| Formula | Case | Theory | Remark | Lower bound on log10(r_uptake on Cu(111) / r_uptake on SiO2) at 150 °C | Lower bound on log10(r_uptake on Cu(111) / r_uptake on SiO2) at 250 °C | Lower bound on log10(r_uptake on Cu(111) / r_uptake on SiO2) at 350 °C | Upper limit of the log10 uptake-rate ratio Cu(111)/SiO2 at 150 °C | Upper limit of the log10 uptake-rate ratio Cu(111)/SiO2 at 250 °C | Upper limit of the log10 uptake-rate ratio Cu(111)/SiO2 at 350 °C |
|---|---|---|---|---|---|---|---|---|---|
| clean copper (111) versus OH-terminated amorphous SiO2 (4.1 OH/nm²) | initial uptake of HfCl4 after the inhibitor trichloro(propyl)silane (100 Pa; a layer with a one-molecule gap in each cell wherever it stays), precursor supplied at 10 Pa | transition-state theory on optB88-vdW//r2SCAN+rVV10 (no better than guessing on published processes) | r2SCAN+rVV10 missed its lab check on sticking probabilities; first steps on ideal surfaces, not a film's selectivity; one patch of a glass that a learned potential made; the limits are for a further step that takes 1 s or no time; the slab has a lower form; this approach missed its lab check on selectivity; uptake on Cu(111) is rough | -8.1 | -9.6 | -10.5 | 0.0 | 0.0 | 0.0 |